First-principles data

## Cl-segregated Mo(110)/wz-AlN(000-1) coincidence interface, N-terminated, one solute atom per 0.84 nm², matched at 6:5 surface cells, rotated by 19.5°, AlN strained by 1.4% and -0.6%
RPBE results
remark: not checked against measurements; an idealized interface, with no sites tried inside the AlN
impurity segregation energy from substitutional solution in bulk molybdenum, energetically most favourable site (negative if bound): -2.57 eV

## Ta(CH3O)2(NH)* + CH3O* formation from Ta(CH3O)3(NH)* on the (10-11) plane of ε-TaN with a terminating N layer
RPBE//rev-vdW-DF2 results
remark: this method puts whole depositions too far uphill
energy change of the surface reaction, each species adsorbed on its own: -1.01 eV

## β-ZrF4(100), reaction Zr* + 4 F* + CH4(g) → Zr vacancy + ZrF3(CH3)(g) + HF(g) at a top Zr atom (originally bonded to 6 F), 1.54 nm² cell
HSE06-D3(BJ)//r²SCAN+rVV10 results
remark: r2SCAN+rVV10 missed its lab check on which materials etch
ΔE_rxn per atom removed (overall reaction): 5.36 eV

## Ca/Hf co-substituted wurtzite GaN with cation-site fractions of 16.7% Ca and 16.7% Hf, (0001) film at 0% biaxial strain, one quasi-random Ga32Ca8Hf8N48 cell, single domain
GGA-PBEsol results
remark: not checked against measurements
elastic stiffness coefficient c11 (Voigt notation): 236 GPa
elastic stiffness coefficient c12 (Voigt notation): 120 GPa
elastic stiffness coefficient c13 (Voigt notation): 108 GPa
elastic stiffness coefficient c33 (Voigt notation): 210 GPa
elastic stiffness coefficient c44 (Voigt notation): 63 GPa

## hydrogenated amorphous silicon, with 10% H (modelled as H12Si108), one CH4 molecule
PBE0-D3(BJ) on r²SCAN+rVV10 geometries results
remark: not checked against measurements; a learned potential made the glass; in some cells a lower path may be missing, or what the saddle joins is unconfirmed, or the barrier is only a lower bound for its path, or one of the path's saddles is unconfirmed, so the barrier may be too low
overall permeation barrier along the optimal minimum-energy path (MEP) through the glass, referenced to the isolated gas species (5-cell median): 4.68 eV
median diffusion activation energy E_D (5 cells, maximum along the most favourable pathway through the glass, measured from the most stable site): 5.04 eV

## (0001)-oriented alpha-quartz SiO2 substrate with 9.7 geminal surface hydroxyls per nm², ordered monolayer of the aminosilane C15H35NOSi (O-H* + R-SiMe2(NMe2) → O-SiMe2R* + HNMe2, R = 11-hydroxyundecyl), 3.25 molecules per nm², 2 per cell
optB88-vdW on rev-vdW-DF2 geometries results
remark: not checked against measurements
reaction energy per molecule relative to the uncoated surface and gas-phase molecules (negative = favorable): -1.56 eV

## diamond cubic Si, Sn–Si complex (Sn_Si–Si_i), net spin 1 μB at charge +1 and 0 μB at charge 0, in a metastable form at charge +1
DD-r²SCAN results
remark: one charge is never the lowest (negative U); it has rearranged away from the named sites; the pair isn't bound at some charges; one vibration describes it poorly; such values missed their lab check
HR factor, q = +1, starting at the q = 0 geometry: 19
energy of the effective phonon mode at charge +1, 1D configuration coordinate for the +1/0 transition: 32 meV
HR factor, q = 0, starting at the q = +1 geometry: 6.1
energy of the effective phonon mode at charge 0, 1D configuration coordinate for the +1/0 transition: 20 meV
emission linewidth at 0 K for hole capture by the 0 charge state: 0.08 eV

## an interstitial O2 molecule in amorphous In-Ga-Zn oxide (In:Ga:Zn = 3:1:2), at a site beside a void where it rests at charge 0 as a triplet O2 molecule, with O bonded to no metal, and O bonded to no metal, Fermi level at the conduction band minimum, against O2 gas
r²SCAN results
remark: a learned potential made the glass; not checked against measurements, and a related check on crystals missed; without dispersion; one site in one model
E_form, charge state 0: -0.13 eV
E_form, charge state -1: -0.04 eV

## the reaction CH2CH* → CH2C* + H* on Mo(111)
RPBE//rev-vdW-DF2 results
remark: not checked against measurements
energy change of the surface reaction, each species adsorbed on its own: -0.39 eV

## gas-phase fragmentation [Co(CO)3(NO)]⁺ → [Co(CO)3]⁺ + NO
ωB97M-V//ωB97X-D3(BJ) results
remark: not checked against measurements; far from the other functionals; spin-contaminated
dissociation energy D_0: 0.88 eV

## sapphire (Al2O3), Cl–O complex (Cl_O–O_i), charge +1, atom: Al with 5 O at 1.76 to 2.04 Å and 1 Cl at 2.30 Å, 2.3 Å from the defect
r²SCAN ΔSCF results
remark: such values missed their lab check, which had only other elements
ΔBE(Al 2p) vs. defect-free bulk: 0.75 eV
Al 2p initial-state CLS vs. defect-free bulk: 0.82 eV
screening contribution to the Al 2p binding-energy shift with respect to the pristine crystal: -0.07 eV

## polar orthorhombic (Pca21) ZrO2 with Ba on 3.12% of the cation sites and compensating vacancies on 1.56% of the O sites, stress-free, one quasi-random Zr31BaO63 cell, single domain, axis 1 the long one and 3 along the polarization as counted from fluorite
DFT-LDA results
remark: not checked against measurements
elastic stiffness coefficient c44 (Voigt notation): 84 GPa
elastic stiffness coefficient c55 (Voigt notation): 86 GPa
elastic stiffness coefficient c66 (Voigt notation): 116 GPa